DFT results

We ran HSE06-D3(BJ)//r2SCAN+rVV10 on the reaction Hf(NMe2)4 → HfC8H24N4(H)* (in which the surface's O-H bond parts, with what it took from the surface in brackets; Hf(NMe2)4 = tetrakis(dimethylamido)hafnium) at a full inhibitor layer of chlorotrimethylsilane (bound by SiMe3Cl + H* → SiC3H9* + HCl; 2.5 per nm²) on amorphous HfO2 with 6.7 OH per nm² (1.19 nm² cell) (remark: not checked against measurements; a product has no bond to the surface, and might desorb; one patch of a glass that a learned potential made) and found that its reaction energy (from the separated reactants to the adsorbed products) is -0.76 eV.
We ran rev-vdW-DF2 on the reaction SiFN(CH3)2* → SiN(CH3)2* + F* on Si-terminated C54-TiSi2(111) (remark: not checked against measurements) and found that its reaction energy (each species adsorbed separately) is 0.42 eV.
When the reaction MeCpH* → (MeCp)* + H* on Ru(0001) (MeCpH: 1-methylcyclopentadiene) is calculated with r2SCAN+rVV10//rev-vdW-DF2 (remark: not checked against measurements), the reaction energy (each species adsorbed separately) is -0.73 eV.
We ran HSE06-D3(BJ)//r2SCAN+rVV10 on the reaction PH3 → PH2* + H* (with the H going to the surface's N or O, opening one of the surface's Si-N bonds) on amorphous Si2N2O with 1.7 NH2, 3.4 OH and 3.4 NH per nm² (1.18 nm² cell) (remark: not checked against measurements; its edge-sharing tetrahedra may be unusually reactive; one patch of a glass that a learned potential made; the slab has a lower form) and found that its reaction energy (from the separated reactants to the adsorbed products) is 0.08 eV.
When the elementary step RuF2(ads) + H(ads) → RuF(ads) + HF(ads) on the Al-terminated (100) surface of RuAl is calculated with r2SCAN+rVV10//rev-vdW-DF2 (remark: this method puts whole depositions too far uphill), the reaction energy (each species adsorbed separately) is 1.77 eV.
We ran rev-vdW-DF2 on the reaction MoCl5* → MoCl4* + Cl* on Mo(110) precovered with 8.0 Cl per nm² (1.12 nm² cell) (remark: this method puts whole depositions too far uphill; the layer rearranges into a higher form than its reference, and a lower one may exist; an adsorbed state may be short-lived) and found that its reaction energy (each species adsorbed separately) is -0.57 eV.
When the reaction HfCp(NMe2)3 → C11H22HfN3* + H* (by C-H scission; HfCp(NMe2)3 = (cyclopentadienyl)tris(dimethylamido)hafnium) at a full inhibitor layer of iodoethane (bound by EtI → C2H5* + I*; 2.7 per nm²) on clean Cu(111) surface (supercell area of 1.48 nm²) is calculated with rev-vdW-DF2//r2SCAN+rVV10 (remark: not checked against measurements; a product has no bond to the surface, and might desorb; the inhibitors move aside, over an unknown barrier), the reaction energy (from the separated reactants to the adsorbed products) is 0.08 eV.
When the reaction La-O + HF → La-F + H-O of one molecule with one La-O bond in LaAlO3 (amorphous) (site: one bond selected for low TS energy, length: 2.79 Å, attacked La neighbours: 6 O, leaving O neighbours: 4 La, angles to the bond at O: 87°, 127°, 130°) is calculated with r2SCAN on r2SCAN+rVV10 geometries (remark: the same calculation in r2SCAN+rVV10 missed its lab check on reaction energies; a learned potential made the glass; other bonds change too; the search is unsure in glasses with a metal; the molecule falls apart with no barrier; the attacked bond doesn't fully break), the reaction energy (from the free gas and the empty glass, negative if favourable) is -1.93 eV.
We ran r2SCAN on r2SCAN+rVV10 geometries on the reaction Si-CH3 + H2S → Si-SH + CH4 of one molecule with one Si-CH3 bond in OSG network (SiCOH) of composition Si27C18O45H54 with 1.5 silicon atoms per CH3 group (site selected as typical, Si–C distance 1.84 Å, first shell of 3 O and 1 C for the attacked Si, 3 H and 1 Si for the leaving C, Si–C–neighbor angles 111°, 111°, 111°) (remark: the same calculation in r2SCAN+rVV10 missed its lab check on reaction energies; the glass is a bond-switching model) and found that its reaction energy (from the free gas and the empty glass, with the by-product removed to the gas, negative if favourable) is -0.62 eV.
We ran RPBE//rev-vdW-DF2 on the reaction Ir(CH2CHCHCH2)(Cp)* → Ir(cyclo[CCHCHCHCH])(CH2CHCHCH2)* + H* on Ir(211) (remark: this method puts whole depositions too far uphill) and found that its reaction energy (each species adsorbed separately) is -2.00 eV.
When N2H4* + Cl* -> NH2NH* + HCl* on Rh (111) is calculated with optB88-vdW//rev-vdW-DF2 (remark: not checked against measurements), the reaction energy (each species adsorbed separately) is 1.09 eV.
We ran optB88-vdW//rev-vdW-DF2 on the elementary step Mo(NH)F3* → MoNF3* + H* on β-Mo2N(001) (Mo/N termination) (remark: this method puts whole depositions too far uphill) and found that its reaction energy (each species adsorbed separately) is 0.06 eV.